Computed values

With HISS + transition-state theory with a kT/h prefactor, we obtain for near-interface oxygen vacancy in a-Al₂O₃/a-InGa₃Zn₂O₈ (1.2 Å into the amorphous Al2O3 from interface 1, total charge 0, reaction: the O vacancy + H2 → 2 H on its cations) (remark: one path at one site in one model; the products have a lower arrangement; not checked against measurements) a log10 of the backward rate constant in s⁻¹, including ZPE correction, at 125 °C of 0.2 and a log10 of the backward rate constant in s⁻¹, including ZPE correction, at 400 °C of 5.6.
With RPBE + transition-state theory with a kT/h prefactor, we obtain for near-interface oxygen vacancy in a-HfO₂/a-InGa₃Zn₂O₈ (0.7 Å into the amorphous InGa3Zn2O8 from interface 1, total charge 0, reaction: the O vacancy + H2 → 2 H on its cations) (remark: one path at one site in one model; an end point may not be fully relaxed; more than one step, with one saddle converged; the products have a lower arrangement; not checked against measurements) a log10 of the backward rate constant in s⁻¹, including ZPE correction, at 125 °C of 10.3 and a log10 of the backward rate constant in s⁻¹, including ZPE correction, at 400 °C of 11.6.